First-principles data

- Ru2Rh (C2/c), (001) surface, 6.4 Å film: PBE near-Fermi-level density of states (DOS, window half-width ≈ 0.2 eV) 1.425 states/eV per atom